Simulation summary

rock-salt magnesium monoxide, (B_Mg + V_O) complex, charge +2, spin 1/2, about Cs symmetry, nucleus: Mg with 5 O at 2.03 to 2.21 Å, 3.05 Å from the atom with the most spin, mean of 2 alike / r2SCAN on HSE06 geometries / magnesium-25 quadrupole coupling constant eQV_zz/h: -6.43 MHz / spin density integrated over the atom's Voronoi cell: 0.145 electrons